{"formula": "Ti3C2Al", "sg": "P63/mmc", "xc": "PBEsol", "heat of formation [eV per atom]": -0.84}
{"formula": "GaAlCu₂O₄", "sg": "P312", "xc": "vdW-DF-C09", "remark": "doubtful: it includes the strain energy of another functional's geometry", "heat of formation [eV per atom]": -1.84}
{"formula": "Zr₃CN₂", "sg": "Immm", "xc": "PET-OMat-S (machine-learned potential)", "heat of formation [eV per atom]": -1.56}
{"formula": "Ta₂SrLi₂O₇", "sg": "I4/mmm", "xc": "PBE", "remark": "doubtful: it includes the strain energy of another functional's geometry", "heat of formation [eV per atom]": -2.88}
{"formula": "GeSiC₂", "sg": "R3m", "xc": "MS2", "remark": "doubtful: it includes the strain energy of another functional's geometry", "heat of formation [eV per atom]": 0.31}
{"formula": "MoRuSi₄", "sg": "P4/mmm", "xc": "r²SCAN", "heat of formation [eV per atom]": -0.22}
{"formula": "WNbSe₂S₂", "sg": "P3m1", "xc": "PBE+D3(BJ)", "heat of formation [eV per atom]": -0.86}
{"formula": "SnHfS₄", "case": "two-dimensional crystal", "xc": "PBEsol", "remark": "doubtful: it includes the strain energy of another functional's geometry", "heat of formation [eV per atom]": -0.95}